crystal	space group	case	functional	remark	result	experiment
ordered Mg0.25Cd1.75Si	P-43m	-	SCAN	-	reflectance at 589 nm 56.71 %; extinction coefficient at 193 nm 1.989	-
RhPdCuIn	F-43m	Ag_Rh defect, 1 in 8	HSE06	-	density of states within about 0.4 eV of the Fermi level 0.197 states/eV per atom	-
(100) CdHgOSe surface	Pca21	13.4 Å film	LDA	doubtful: it includes the strain energy of another functional's geometry	surface energy 0.49 J/m2	-
TaRu3B	Pm-3m	neutral Ru_i defect, 40-atom cell, from the pure elements	SG4	doubtful: it includes the strain energy of another functional's geometry	formation energy 4.02 eV	-
TaSi	Pnma	-	PBEsol	-	volume 15.0 Å³/atom	-
Co2B	I4/mcm	-	r2SCAN	-	lattice constant a 4.920 Å; lattice constant c 4.261 Å	a = 5.015, c = 4.22 Å (tetragonal)
(001) NiCu2Sn4 surface	C2/m	15.4 Å film	PBEsol	-	work function 4.19 eV	-
Mg2CrFeAl2O8	Imm2	-	PBEsol	not the ground state	density of states within about 0.4 eV of the Fermi level 0.361 states/eV per atom; spin polarisation near the Fermi level -5.53 %; shear modulus (Hill average) 66.25 GPa; Young's modulus (Hill average) 177.6 GPa; highest zone-centre vibration of the computed cell 722.2 cm⁻¹; largest spin moment on one atom 3.606 μB	-
(111) K2PtCl6-type K2TiCl6 surface	-	11.2 Å film	TM	-	ionization energy 6.85 eV	-
(11-20) LiCrSe2 surface	P-3m1	10.9 Å film	LDA+U	doubtful: it includes the strain energy of another functional's geometry	surface energy 0.95 J/m2	-
Pd3Ag	P63/mmc	-	r2SCAN-L	-	density of states within about 0.2 eV of the Fermi level 1.175 states/eV per atom	-
(010) CdGePAs surface	Cc	4.1 Å film	r2SCAN	-	ionization energy 5.64 eV	-
NbWMo2Te8	P-6m2	-	SCAN+rVV10	-	density of states within about 0.4 eV of the Fermi level 0.328 states/eV per atom	-
Pt2AuGa2	P4/mbm	(100) surface, 3.7 Å film	r2SCAN+D3(BJ)-ATM	doubtful	work function 4.83 eV	-
(11-20) SrPdP surface	P63/mmc	10.2 Å film	HSE03	-	work function 3.66 eV	-
PbCdS2	P1	Zn_Cd defect (site 3 of 3), 1 in 6	PBEsol	-	lattice constant a 3.974 Å; lattice constant b 6.873 Å; lattice constant c 10.52 Å; mean distance from the doped site to its 6 nearest neighbours 2.603 Å; change in volume per atom -1.547 %	-